First-principles data

With transition-state theory on rev-vdW-DF2//r²SCAN+rVV10 (no better than guessing on published processes), we obtain for the initial uptake of MoO2Cl2 after the inhibitor dichlorodimethylsilane (100 Pa; a full layer wherever it stays) on clean W(110) vs. a-Si3N4 bearing 4.3 NH2/nm² and 4.3 NH/nm² (partial pressure of the precursor: 10 Pa) (remark: this method missed its lab check on sticking probabilities; first steps on ideal surfaces, not a film's selectivity; one patch of a glass that a learned potential made; the slab has a lower form; this approach missed its lab check on selectivity; uptake on W(110) may be too high) an orders of magnitude by which uptake on W(110) is faster than on Si3N4 at 250 °C of 12.2, an orders of magnitude by which uptake on W(110) is faster than on Si3N4 at 400 °C of 10.8 and an orders of magnitude by which uptake on W(110) is faster than on Si3N4 at 550 °C of 9.8.